DFT results

compound, case, functional, Sr Bader charge q (ground state) [e], defect-induced change in the Bader charge on strontium [e]
tetragonal TiSrO3, "Pd_Ti, charge 0, atom: Sr with 12 O at 2.66 to 2.87 Å and 1 Pd at 3.36 Å, 3.4 Å from the defect", r2SCAN, 1.63, 0.00